Simulation summary

## CaAg$_2$CuF$_6$ (P2$_1$/c)
r²SCAN results
conduction-band effective mass: 13.00 m_0

## PbTiO3 (C2/m)
r²SCAN+rVV10 results
⟨q$_{Bader}$⟩(Pb): 1.37 e
⟨q$_{Bader}$⟩(Ti): 2.33 e
⟨q$_{Bader}$⟩(O): -1.23 e

## Cs$_3$ZrF$_7$ (Cm)
r²SCAN results
zz component of the Zr electric-field-gradient tensor in its principal axis system: 3.66 ×10²¹ V/m²
η$_Q$(Zr): 0.43
Zr quadrupolar coupling constant C$_Q$ (absolute value): 15.6 MHz
highest Zr NQR frequency: 4.52 MHz

## Ba$_2$Ho(BO$_3$)$_2$Cl (P2$_1$/m)
r²SCAN results
energy spacing of the two uppermost valence bands: 0.03 eV

## SrScBi (I4/mmm)
r²SCAN+rVV10 results
imaginary part of the interband dielectric function at 0.5 eV: 9.7
imaginary part of the interband dielectric function at 0.75 eV: 8.8
imaginary part of the interband dielectric function at 1 eV: 8.5
imaginary part of the interband dielectric function at 1.25 eV: 8.6
imaginary part of the interband dielectric function at 1.5 eV: 7.3
imaginary part of the interband dielectric function at 2 eV: 5.0

## MgPdGa (P$\bar{6}$m2)
r²SCAN results
volume-normalised absorption cross-section of a small spherical particle in water over 400–700 nm: 18 μm²/μm³
volume-normalised absorption cross-section of a small spherical particle in water over 700–1350 nm: 4.6 μm²/μm³

## MgMnTe$_2$ (P$\bar{4}$m2)
HSE results
calculated band-gap energy: 3.23 eV

## Cs$_4$Zr$_3$Se$_{14}$ (C2/c)
r²SCAN + SOC results
valence-band spin splitting Δ$_v$: 0.00 meV
α (VB spin splitting): 0.00 eV Å
spin-splitting energy ΔE (CB): 0.00 meV
spin-splitting parameter α of the conduction band: 0.00 eV Å

## Ag$_6$BiCl$_{12}$ (R$\bar{3}$)
HSE results
calculated band-gap energy: 0.21 eV

## ScZn11Si (C2/m)
r²SCAN results
closest Zn–Zn contact distance: 2.52 Å
nearest-neighbour Zn–Si distance: 2.54 Å
nearest-neighbour Sc–Zn distance: 3.05 Å

## ZrAu$_5$Zn$_4$ (P4/mmm)
r²SCAN results
average volume of zirconium atoms by Bader partitioning: 14.4 Å3
average volume of gold atoms by Bader partitioning: 20.8 Å3
average volume of zinc atoms by Bader partitioning: 11.5 Å3

## Rb$_5$PtO$_2$Se (P4/mmm)
r²SCAN+rVV10 results
electron mass m* in the basal (ab) plane: 27 m_0

## Na$_3$Ag$_4$F$_8$ (C2/m)
r²SCAN results
atomic volume: 14.3 Å³ per atom

## Cs$_3$CaMg$_2$Cl$_9$ (P$\bar{3}$m1)
HSE results
calculated band-gap energy: 6.38 eV

## BaSc$_2$S$_3$ (P$\bar{3}$m1)
r²SCAN results
Ba 5d projected DOS at the Fermi level (states/eV per Ba atom): 0.62
Sc 3d projected DOS at the Fermi level (states/eV per Sc atom): 0.85
S 3p projected DOS at the Fermi level (states/eV per S atom): 0.054

## Pb$_3$TeO$_4$I$_2$ (Amm2)
r²SCAN shifted to the HSE06 gap + SOC results
real part of the refractive index for E ∥ a at 589 nm: 2.80
n (E ∥ b, λ = 589 nm): 2.78
real part of the refractive index for E ∥ c at 589 nm: 2.59

## HgAlF5 (Immm)
r²SCAN shifted to the HSE06 gap results
lowest photon energy with direct absorption coefficient α$_{dir}$ ≥ 1 μm⁻¹: 5.58 eV
calculated absorption onset relative to the band gap: 0.67 eV
lowest photon energy with direct absorption coefficient α$_{dir}$ ≥ 10 μm⁻¹: 6.48 eV
direct absorption coefficient at 589 nm: 0.00 per μm
ideal solar cell efficiency for a 0.5 μm thick absorber with direct absorption only: 0.0 %

## CuAu-ordered Ga$_{0.5}$Al$_{0.5}$As
r²SCAN results
density-of-states mass of conduction electrons: 0.29 m_0
300 K effective density of conduction-band states N$_C$: 3.9e+18 cm⁻³
energy separation to the next conduction band: 0.30 eV
hole effective mass m$_h$*: 0.44 m_0
hole density-of-states effective mass: 1.3 m_0
effective DOS N$_v$ (T = 300 K): 3.7e+19 cm⁻³

## Li$_5$Mn$_5$O$_{12}$ (C2/m)
r²SCAN+U shifted to the HSE06 gap results
refractive index n for 589 nm light polarised almost normal to the a–b plane: 2.09
n (E ∥ b, λ = 589 nm): 2.49
principal refractive index at 589 nm (5° from a): 2.57

## CsNiNbO$_2$F$_4$ (C2)
r²SCAN+U results
⟨q$_{Bader}$⟩(Cs): 0.94 e
⟨q$_{Bader}$⟩(Ni): 1.50 e
⟨q$_{Bader}$⟩(Nb): 2.93 e
⟨q$_{Bader}$⟩(O): -1.14 e
⟨q$_{Bader}$⟩(F): -0.77 e

## Ba$_2$Ag$_3$In$_4$Ga (P$\bar{4}$m2)
r²SCAN results
reflectance (λ = 450 nm): 49 %
reflectance (λ = 550 nm): 59 %
reflectance (λ = 633 nm): 67 %
reflectance (λ = 650 nm): 67 %

## Ca$_3$Mg$_2$Pd$_3$ (P6$_3$/mcm)
r²SCAN results
average volume of calcium atoms by Bader partitioning: 15.6 Å3
average volume of magnesium atoms by Bader partitioning: 7.7 Å3
average volume of palladium atoms by Bader partitioning: 38.9 Å3

## K$_3$SbBr$_6$ (P2$_1$/c)
r²SCAN+rVV10 results
density-of-states mass of conduction electrons: 2.3 m_0
300 K effective density of conduction-band states N$_C$: 8.6e+19 cm⁻³
energy separation to the next conduction band: 0.00 eV
hole effective mass m$_h$*: 5.2 m_0
hole density-of-states effective mass: 5.8 m_0
effective DOS N$_v$ (T = 300 K): 3.5e+20 cm⁻³

## Zr$_2$Te$_3$ (C2/m)
r²SCAN+rVV10 results
nearest-neighbour Zr–Te distance: 2.85 Å

## Sr$_2$MnTaO$_6$ (I4/mmm)
r²SCAN+U results
Mn quadrupolar coupling constant C$_Q$ (absolute value): 35.1 MHz
highest Mn NQR frequency: 10.5 MHz
zz component of the Ta electric-field-gradient tensor in its principal axis system: -14.2 ×10²¹ V/m²
η$_Q$(Ta): 0.00
Ta quadrupolar coupling constant C$_Q$ (absolute value): 1089 MHz
highest Ta NQR frequency: 233 MHz

## Pd$_2$Pt$_5$Sb (Pbam)
r²SCAN results
Sb quadrupolar coupling constant C$_Q$ (absolute value): 70.7 MHz
highest Sb NQR frequency: 19.8 MHz

## K$_2$CuFe(CN)$_6$ (C2/m)
r²SCAN shifted to the HSE06 gap results
refractive index at 589 nm normal to the bc plane: 1.73
n (E ∥ b, λ = 589 nm): 1.83
real part of the refractive index for E ∥ c at 589 nm: 1.87

## CaMgIn$_3$ (I$\bar{4}$m2)
r²SCAN results
shear modulus: 25.5 GPa
elastic modulus: 64.1 GPa
ν: 0.26
mass density: 5.08 g/cm³
bulk modulus: 43.8 GPa
A^U: 0.25

## NaAuThTe$_3$ (Cmcm)
r²SCAN+rVV10 results
energy spacing of the two uppermost valence bands: 0.19 eV

## Mg$_3$In$_4$Sn (C2/m)
r²SCAN results
imaginary part of the interband dielectric function at 0.5 eV: 133
imaginary part of the interband dielectric function at 0.75 eV: 60
imaginary part of the interband dielectric function at 1 eV: 47
imaginary part of the interband dielectric function at 1.25 eV: 29
imaginary part of the interband dielectric function at 1.5 eV: 21
imaginary part of the interband dielectric function at 2 eV: 13

## KTlHgF$_6$ (P312)
r²SCAN results
⟨q$_{Bader}$⟩(K): 0.92 e
⟨q$_{Bader}$⟩(Tl): 1.93 e
⟨q$_{Bader}$⟩(Hg): 1.33 e
⟨q$_{Bader}$⟩(F): -0.70 e

## Rb$_3$Eu(BO$_3$)$_2$ (Pnnm)
r²SCAN results
hole effective mass along [001]: 1.4 m_0
hole effective mass along [010]: 2.5 m_0
hole effective mass along a: 35 m_0